HSE predicts that Sr2CoMoO6 [I4/m] has a net spin moment of 0.30 μ_B/atom. GGA-PBEsol predicts that a (001)-oriented surface of GaInN₃Y [P2₁] (thickness t = 10.6 Å) has an ionization potential of 3.73 eV. MS1 predicts that Mg substituting for Ti in TiAl2 [I41/amd] (25% Mg) has a mean density of states in a window of roughly ±0.4 eV centred on E_F of 0.398 states/eV per atom. v2-sregTM gives Cd2Zn4S3Se3 [Cm] a calculated bandgap of 1.39 eV.